amorphous InGaZnO4 quenched at 3 K/ps, In atom (bonded to 5 O at 2.08 to 2.18 Å), quenched, defect-free, sample ID 8
functional: r²SCAN with semicore states
remark: such values missed their lab check, which had only other elements; a learned potential made the glass
quadrupole coupling C_Q of ¹¹⁵In: 239 MHz

amorphous In-Ga-Zn oxide (In:Ga:Zn = 10:1:1), In atom (bonded to 6 O at 2.11 to 2.31 Å), defect-free, quenched sample 1
functional: LAK on r²SCAN geometries
remark: such values missed their lab check, which had only other elements; a learned potential made the glass; the sign means little, as η is near 1
quadrupole coupling C_Q of ¹¹⁵In: -120 MHz

amorphous In-Ga-Zn oxide (In:Ga:Zn = 3:1:2), In atom (with a share of the trapped electrons; neighbours O at 2.11, 2.13 and 2.25 Å; nearest metal Zn at 2.76 Å; 2.4 Å from the defect) at interstitial H (charge -1; as a hydroxyl; nearest metals Zn at 2.2 Å, In at 2.4 Å, In at 2.6 Å, In at 2.7 Å and Ga at 3.0 Å)
functional: LAK on r²SCAN geometries
remark: such values missed their lab check, which had only other elements; a learned potential made the glass; metals trap two of the electrons, and in HSE06 such forms are almost never as stable as charge +1
quadrupole coupling C_Q of ¹¹⁵In: -419 MHz
field-gradient asymmetry η: 0.48

non-crystalline In-Zn oxide of metal composition In:Zn = 1:1, In atom (bonded to 5 O; 3.76 Å from the defect) at an O vacancy (charge +2; the missing O was bonded to 4 In; nearest metals In at 2.1 Å, In at 2.3 Å, In at 2.3 Å, In at 2.6 Å and Zn at 3.0 Å)
functional: LAK on r²SCAN geometries
remark: such values missed their lab check, which had only other elements; a learned potential made the glass
quadrupole coupling C_Q of ¹¹⁵In: -193 MHz

amorphous multicomponent oxide with In, Ga and Zn cations in a mole ratio of 1:1:2, In atom (bonded to 5 O at 2.05 to 2.26 Å), quenched, defect-free, sample ID 6
functional: LAK on r²SCAN geometries
remark: such values missed their lab check, which had only other elements; a learned potential made the glass
quadrupole coupling C_Q of ¹¹⁵In: -184 MHz

amorphous multicomponent oxide with In, Ga and Zn cations in a mole ratio of 3:1:1, In atom (with a share of the trapped electrons; neighbours O at 2.16, 2.18, 2.18 and 2.59 Å; nearest metal Zn at 3.03 Å; 2.01 Å from the defect) at an O vacancy (charge 0; the missing O was bonded to 2 In and 1 Zn; nearest metals In at 2.0 Å, Zn at 2.1 Å, In at 2.6 Å, In at 2.7 Å and Ga at 3.4 Å)
functional: LAK on r²SCAN geometries
remark: such values missed their lab check, which had only other elements; a learned potential made the glass; it may ionize in a larger cell
quadrupole coupling C_Q of ¹¹⁵In: 159 MHz
field-gradient asymmetry η: 0.70

non-crystalline In-Zn oxide of metal composition In:Zn = 1:3, In atom (bonded to 5 O; 1.98 Å from the defect) at an O vacancy (charge 0; the missing O was bonded to 1 In and 3 Zn; nearest metals Zn at 1.4 Å, Zn at 1.8 Å, In at 2.0 Å, Zn at 2.5 Å and Zn at 3.1 Å)
functional: HSE06 on r²SCAN geometries
remark: such values missed their lab check, which had only other elements; a learned potential made the glass; the structure isn't a minimum in HSE06; the sign means little, as η is near 1
quadrupole coupling C_Q of ¹¹⁵In: -190 MHz

amorphous In-Ga-Zn oxide (In:Ga:Zn = 4:1:1), In atom (bonded to 6 O; 2.11 Å from the defect) at an O vacancy (charge +2; the missing O was bonded to 3 In and 1 Ga; nearest metals Ga at 1.6 Å, In at 2.1 Å, In at 2.5 Å, In at 2.8 Å and In at 3.3 Å)
functional: HSE06 on r²SCAN geometries
remark: such values missed their lab check, which had only other elements; a learned potential made the glass
quadrupole coupling C_Q of ¹¹⁵In: -119 MHz

amorphous multicomponent oxide with In, Ga and Zn cations in a mole ratio of 2:2:1, In atom (bonded to 5 O at 2.06 to 2.20 Å) (the lower in coupling of 2 such), quenched, defect-free, sample ID 5
functional: HSE06 on r²SCAN geometries
remark: such values missed their lab check, which had only other elements; a learned potential made the glass
quadrupole coupling C_Q of ¹¹⁵In: -198 MHz

amorphous In-Ga oxide (In:Ga = 3:1), In atom (bonded to 5 O; 2.69 Å from the defect) at interstitial H (charge -1; as a hydroxyl; nearest metals In at 2.7 Å, In at 2.7 Å, In at 2.7 Å, Ga at 2.8 Å and In at 3.2 Å)
functional: DFT-r2SCAN
remark: such values missed their lab check, which had only other elements; a learned potential made the glass; metals trap two of the electrons, and in HSE06 such forms are almost never as stable as charge +1; includes a lasting rearrangement of the glass
quadrupole coupling C_Q of ¹¹⁵In: 224 MHz
field-gradient asymmetry η: 0.51

amorphous In-Ga-Zn oxide (In:Ga:Zn = 1:3:2), In atom (bonded to 5 O at 2.06 to 2.32 Å), defect-free, quenched sample 1
functional: r²SCAN with semicore states
remark: such values missed their lab check, which had only other elements; a learned potential made the glass
quadrupole coupling C_Q of ¹¹⁵In: 453 MHz

amorphous In2O3, In atom (bonded to 5 O; to 6 O without the defect; 2.35 Å from the defect) at an O vacancy (charge 0; the missing O was bonded to 4 In; nearest metals In at 2.0 Å, In at 2.0 Å, In at 2.4 Å, In at 2.7 Å and In at 4.0 Å)
functional: DFT-r2SCAN
remark: such values missed their lab check, which had only other elements; a learned potential made the glass; it may ionize in a larger cell; the sign means little, as η is near 1
quadrupole coupling C_Q of ¹¹⁵In: 228 MHz
field-gradient asymmetry η: 0.92

non-crystalline In-Ga oxide of metal composition In:Ga = 1:5, In atom (bonded to 5 O; 3.35 Å from the defect) at interstitial H (charge -1; as H on metal; nearest metals Ga at 1.5 Å, Ga at 2.8 Å, Ga at 3.1 Å, Ga at 3.3 Å and In at 3.4 Å)
functional: HSE06 on r²SCAN geometries
remark: such values missed their lab check, which had only other elements; a learned potential made the glass; usually not the lowest form at this charge
quadrupole coupling C_Q of ¹¹⁵In: -324 MHz

non-crystalline In-Zn oxide of metal composition In:Zn = 5:1, In atom (bonded to 4 O; 3.71 Å from the defect) at an O vacancy holding one H (charge +1; as H on metal; the missing O was bonded to 3 In; nearest metals In at 2.1 Å, In at 2.3 Å, In at 2.5 Å, In at 3.1 Å and In at 3.2 Å)
functional: LAK on r²SCAN geometries
remark: such values missed their lab check, which had only other elements; a learned potential made the glass
quadrupole coupling C_Q of ¹¹⁵In: -142 MHz

amorphous multicomponent oxide with In, Ga and Zn cations in a mole ratio of 2:1:1, In atom (bonded to 4 O; 2.60 Å from the defect) at interstitial H (charge +1; as a hydroxyl; nearest metals In at 2.6 Å, In at 2.8 Å, In at 2.8 Å, In at 3.0 Å and Ga at 3.1 Å)
functional: DFT-r2SCAN
remark: such values missed their lab check, which had only other elements; a learned potential made the glass
quadrupole coupling C_Q of ¹¹⁵In: 186 MHz
field-gradient asymmetry η: 0.87

amorphous multicomponent oxide with In, Ga and Zn cations in a mole ratio of 5:1:6, In atom (bonded to 6 O; 3.16 Å from the defect) at interstitial H (charge -1; as H on metal; nearest metals Ga at 1.6 Å, Ga at 2.4 Å, Zn at 2.4 Å, Zn at 2.9 Å and In at 3.2 Å)
functional: DFT-r2SCAN
remark: such values missed their lab check, which had only other elements; a learned potential made the glass; usually not the lowest form at this charge; the sign means little, as η is near 1
quadrupole coupling C_Q of ¹¹⁵In: -237 MHz
field-gradient asymmetry η: 0.95